Compound	Symmetry	System	Method	Remark	Result	experiment
Rb2Ag4S3	C2/m	I substituting for S (site 3 of 3), 1 in 12	DFT-r2SCAN	-	substitutional energy 0.55 eV	-
Mn3TeO8	C2/m	neutral O vacancy (site 2 of 3), 36-atom cell, from the pure elements	DFT-r2SCAN	not the ground state	defect formation energy 2.96 eV	-
LaRh2ZnSi	P4/nmm	neutral H interstitial, 30-atom cell, from the pure elements	DFT-PBEsol	-	defect formation energy -0.04 eV	-
ordered NbW0.5Mo1.5	No. 65	V(W)⁰ defect, 36-atom cell, from the pure elements	DFT-PBEsol	-	defect formation energy 4.53 eV	-
Ag2SnGeTe4	Fmm2	neutral Sn vacancy, 32-atom cell	DFT-r2SCAN	-	average outward displacement of the defect's nearest neighbors -0.138 Å; maximum atomic displacement in the host lattice 0.221 Å	-
Zr3Ta3Al2C4	P3m1	neutral Zr vacancy (site 1 of 3), 36-atom cell, from the pure elements	DFT-PBEsol	-	defect formation energy 5.22 eV	-
RbNbCl6	No. 148	-	DFT-PBEsol	-	heat of formation -1.53 eV/atom	-
In7P6As	No. 44	Si(In) defect (site 3 of 4), 1 in 14	DFT-HSE06	doubtful	substitutional energy 1.51 eV	-
Ta4Co7IrAl4	Fd-3m	far pair	PBEsol+DMFT	-	max. long-lived d moment (PM state) 0.582 μ_B; maximum instantaneous local moment of a d shell 1.472 μ_B	-
MgGaSnN3	No. 9	V(Sn)⁰ defect, 36-atom cell	DFT (LDA)	-	calculated ε(lowest unoccupied) − ε(highest occupied) 0.000 eV	-
CrTi2NbN4	No. 160	N(i)⁰ defect, 32-atom cell	DFT-r2SCAN	doubtful	total magnetic moment per cell 9.715 μ_B	-
BaNiCu2	No. 160	V(Ni)⁰ defect, 32-atom cell, from the pure elements	MACE-MPA-0 (machine-learned potential)	-	defect formation energy 0.49 eV	-
CaCu3Si2Ge2O12	No. 12	-	r2SCAN+rVV10	doubtful	effective mass of electrons 7.65 mₑ	-
Zr6Ti12O	R-3m	neutral Zr vacancy, 38-atom cell	DFT-HSE06	-	DOS near EF (about ±0.4 eV) 0.702 states/eV per atom	-
chalcopyrite silver aluminum selenide	-	Be(Al) defect, 1 in 8	DFT-r2SCAN	-	calculated largest gap near EF 1.870 eV; calculated ε(lowest unoccupied) − ε(highest occupied) 0.000 eV	undoped AgAlSe2 (chalcopyrite, I-42d): band gap 2.55 eV
Sr2Cu3Al6	P-62m	-	r2SCAN+D3(BJ)-ATM	-	atomic volume 19.6 Å³/atom	-
HfZr2SnS8	No. 156	Br(S) defect (site 1 of 8), 1 in 24	r2SCAN+D3(BJ)	-	cell parameter a 3.671 Å; cell parameter along the c axis 23.67 Å; average bond length at the dopant site (3 nearest neighbors) 2.856 Å; ΔV/V (per-atom volumes) 1.446 %	-
LuScO2(11-20) surface	No. 166	5.2 Å film	DFT-r2SCAN	-	work function φ 2.85 eV	-
BaPdO3(11-20) surface	No. 186	11.3 Å film	DFT (LDA)	-	CBM depth below vacuum 3.80 eV	-
Ti5Rh4Pt(101) surface	No. 123	11.4 Å film	DFT-PBEsol	-	γ_surf 2.39 J/m^2	-
PtCoO2 delafossite	-	Cl(O) defect, 1 in 14	N12	-	DOS near EF (about ±0.4 eV) 0.433 states/eV per atom	-
BaPdAg	P-6m2	-	BEEF-vdW	-	DOS near EF (about ±0.4 eV) 0.372 states/eV per atom	-
WPt5Cu4(101) surface	No. 123	10.9 Å film	r2SCAN+SOC	-	calculated energy band gap 0.00 eV	-
ordered Mg0.4Cd0.6Te	No. 8	substitutional vanadium impurity at the Cd site (site 1 of 2), 1 in 9	DFT (LDA)	-	total magnetic moment per cell 2.977 μ_B; largest single-site spin moment (m_max) 2.498 μ_B	-